Simulation summary

As measured, MnAl (τ, P4/mmm) has an ordered moment of 1.94 μB (for Mn). We ran DFT (LDA) on MnAl in Pm-3m and found that its density of states within about 0.2 eV of the Fermi level is 1.087 states/eV per atom, its mean Fermi velocity is 2.705 10⁵ m/s, its spin polarisation near the Fermi level is -82.52 % and its largest spin moment on one atom is 1.704 μB.

We ran DFT (LDA) on Nb3B4 in Immm (+4.5% shear strain between [010] and [100]) and found that its density of states within about 0.2 eV of the Fermi level is 0.297 states/eV per atom.

We ran optB86b-vdW on Ir5NiCu4 in P3m1 and found that its density of states within about 0.2 eV of the Fermi level is 1.083 states/eV per atom.

We ran DFT-r2SCAN on Si2C3 in R3m (at 4 GPa) (remark: doubtful: the cell's symmetry or starting geometry may have kept it from a lower structure) and found that its density of states within about 0.2 eV of the Fermi level is 0.121 states/eV per atom.

When Pu2Pt2Pb in P4/mbm is calculated with DFT-HSE06, the density of states within about 0.2 eV of the Fermi level is 0.433 states/eV per atom, the spin polarisation near the Fermi level is 18.99 % and the largest spin moment on one atom is 4.813 μB.

We ran DFT-r2SCAN on Cu3Se2 in R32 (at 8 GPa) and found that its density of states within about 0.2 eV of the Fermi level is 0.784 states/eV per atom.

When CuAu2AgIn2 in R3m is calculated with DFT-HSE06, the density of states within about 0.2 eV of the Fermi level is 0.367 states/eV per atom.

When Y2TaAs3O in Immm is calculated with LAK, the density of states within about 0.2 eV of the Fermi level is 0.087 states/eV per atom.